At the r2SCAN+rVV10 level, SnNbTiC in P-3m1, No. 164 shows a DOS near EF (about ±0.2 eV) of 0.447 states/eV per atom. According to HSE06, ZnPtSr2 in R3m, No. 160 has a DOS near EF (about ±0.2 eV) of 0.502 states/eV per atom and an average Fermi velocity of 6.004 10⁵ m/s. According to HSE06, Al2Pd in Fm-3m, No. 225 (+3.6% biaxial strain in the (001) plane) has a DOS near EF (about ±0.2 eV) of 0.338 states/eV per atom, an average Fermi velocity of 12.00 10⁵ m/s, an E_strained − E_unstrained of 20.00 meV per atom and an average in-plane stress (tensile positive) of 5.122 GPa. At the r2SCAN level, Cu3Ni2 in C2/m, No. 12 shows a DOS near EF (about ±0.2 eV) of 0.736 states/eV per atom, an unscreened plasma energy averaged over polarisation directions of 4.739 eV and a directionally averaged resistivity–mean free path product of 10.19 10⁻¹⁶ Ω m². According to r2SCAN-L, Hf2ScN2 in Immm, No. 71 has a DOS near EF (about ±0.2 eV) of 0.475 states/eV per atom. According to HSE06, BiY2O2 in I4/mmm, No. 139 (+2.4% biaxial strain in the (100) plane) has a DOS near EF (about ±0.2 eV) of 0.102 states/eV per atom and an average in-plane stress (tensile positive) of 2.797 GPa. According to vdW-DF3-opt2, TiZrSe4 in P2/m, No. 10 has a DOS near EF (about ±0.2 eV) of 0.223 states/eV per atom. According to HSE06, MoTi in Cmme, No. 67 has a DOS near EF (about ±0.2 eV) of 0.889 states/eV per atom and an average Fermi velocity of 4.299 10⁵ m/s. At the HISS level, GaPt2Hf in P63/mmc, No. 194 (-0.75% biaxial strain in the (11-20) plane) shows a DOS near EF (about ±0.2 eV) of 0.270 states/eV per atom, an E_strained − E_unstrained of 2.051 meV per atom and an average in-plane stress (tensile positive) of -2.721 GPa. At the r2SCAN level, Au2Pt3 in R-3m, No. 166 shows a DOS near EF (about ±0.2 eV) of 0.929 states/eV per atom. At the HSE06 level, Ti2Au3 in C2/m shows a DOS near EF (about ±0.2 eV) of 0.533 states/eV per atom, a spin polarisation of the electronic states near the Fermi level of 16.18 % and a maximum site-projected spin moment of 1.304 Bohr magnetons. According to SOGGA, Pt5Mn in Cmmm, No. 65 has a DOS near EF (about ±0.2 eV) of 1.052 states/eV per atom, a spin polarisation of the electronic states near the Fermi level of 22.73 % and a maximum site-projected spin moment of 3.630 Bohr magnetons. According to BEEF-vdW, RuYSi in P4/nmm, No. 129 (on the lattice of YNiSi) has a DOS near EF (about ±0.2 eV) of 0.744 states/eV per atom. According to optB86b-vdW, Nb2RuMo4 in R3m has a DOS near EF (about ±0.2 eV) of 0.775 states/eV per atom. At the PBEsol level, RuGe in R-3m, No. 166 shows a DOS near EF (about ±0.2 eV) of 1.218 states/eV per atom, an average Fermi velocity of 2.804 10⁵ m/s, an unscreened plasma energy averaged over polarisation directions of 5.034 eV, an intraband plasma energy for polarisation parallel to the basal plane of 5.388 eV, a Drude ħω_p (c-axis component) of 4.238 eV and a directionally averaged resistivity–mean free path product of 7.008 10⁻¹⁶ Ω m². According to rSCAN, Zr3HfN in Pm-3m, No. 221 has a DOS near EF (about ±0.2 eV) of 0.832 states/eV per atom. According to TM, MgMnCo2 in P4/mmm (-0.75% biaxial strain in the (001) plane) has a DOS near EF (about ±0.2 eV) of 0.754 states/eV per atom, an average Fermi velocity of 2.329 10⁵ m/s, a spin polarisation of the electronic states near the Fermi level of 40.62 %, a maximum site-projected spin moment of 2.096 Bohr magnetons, an E_strained − E_unstrained of 1.030 meV per atom and an average in-plane stress (tensile positive) of -1.410 GPa. At the HSE06 level, InAg5 in R32, No. 155 shows a DOS near EF (about ±0.2 eV) of 0.244 states/eV per atom. At the vdW-DF3-opt2 level, NbV5 in Cmmm shows a DOS near EF (about ±0.2 eV) of 1.675 states/eV per atom. According to HSE06, CdAg5Sr in I-4m2, No. 119 has a DOS near EF (about ±0.2 eV) of 0.381 states/eV per atom. At the HISS level, Au2Ni4MnMgN2 in I4/mmm, No. 139 (remark: not the ground state) shows a DOS near EF (about ±0.2 eV) of 0.151 states/eV per atom, a spin polarisation of the electronic states near the Fermi level of -23.01 % and a maximum site-projected spin moment of 3.604 Bohr magnetons. According to PBEsol, PtLaSi in I41md, No. 109 (-1.5% biaxial strain in the (001) plane, other dimensions held) has a DOS near EF (about ±0.2 eV) of 0.639 states/eV per atom, an E_strained − E_unstrained of 7.743 meV per atom and an average in-plane stress (tensile positive) of -3.941 GPa. At the r2SCAN+D3(BJ)-ATM level, AgSb3 in R-3m, No. 166 shows a DOS near EF (about ±0.2 eV) of 0.489 states/eV per atom and an average Fermi velocity of 10.16 10⁵ m/s. According to LDA, half-Heusler CoNbSb in F-43m (on the lattice of CoZnSb) has a DOS near EF (about ±0.2 eV) of 1.351 states/eV per atom, an average Fermi velocity of 2.347 10⁵ m/s and a maximum site-projected spin moment of 0.000 Bohr magnetons. According to HSE06, B20 ReSi has a DOS near EF (about ±0.2 eV) of 0.450 states/eV per atom. According to r2SCAN, AgAl4 in R-3m (-2% uniaxial strain along [11-20]) has a DOS near EF (about ±0.2 eV) of 0.298 states/eV per atom, an E_strained − E_unstrained of 1.878 meV per atom and an axial stress under uniaxial loading (tensile positive) of -1.979 GPa. At the PBEsol+SOC level, Ga2Nb6C in P4/mmm, No. 123 shows a DOS near EF (about ±0.2 eV) of 0.645 states/eV per atom. At the WC level, Rh2As in Fm-3m shows a DOS near EF (about ±0.2 eV) of 0.356 states/eV per atom and an average Fermi velocity of 7.874 10⁵ m/s. At the r2SCAN+SOC level, Au5Ag in P-62m (+2.25% shear strain between [0001] and [11-20]) shows a DOS near EF (about ±0.2 eV) of 0.286 states/eV per atom. According to WC, SnPd2Hf in Fm-3m, No. 225 (on the lattice of LiPd2Sn) has a DOS near EF (about ±0.2 eV) of 0.375 states/eV per atom and an average Fermi velocity of 5.359 10⁵ m/s. At the optB88-vdW level, NbW2HfSi4 in Pm, No. 6 shows a DOS near EF (about ±0.2 eV) of 0.423 states/eV per atom. At the r2SCAN+SOC level, V2Al3 in C2/m shows a DOS near EF (about ±0.2 eV) of 0.343 states/eV per atom.